Computed values

Within PBEsol, Sn₄RuP₄ (space group #1) (remark: without LO-TO splitting) is found to have a maximum zone-center phonon frequency (no LO-TO splitting) of 367 cm^-1.
Within HSE06, WTa₂HfO₁₀ (space group #99) (+3.6% shear strain between [110] and [001]) (remark: without LO-TO splitting) is found to have a maximum zone-center phonon frequency (no LO-TO splitting) of 1049 cm^-1.